DFT results

cubic Sr₂LuSbO₆ (Fm3̄m) by DFT (r2SCAN) -> heat of formation -2.9 eV per atom
hexagonal CaNb₂B₆ (P6/mmm) by DFT (r2SCAN) -> heat of formation -0.7 eV per atom
tetragonal Pt₂NiGe (P4/mmm) by DFT (r2SCAN) -> heat of formation -0.3 eV per atom
cubic Li₂MgSb (Fm3̄m) by DFT (r2SCAN) -> heat of formation -0.4 eV per atom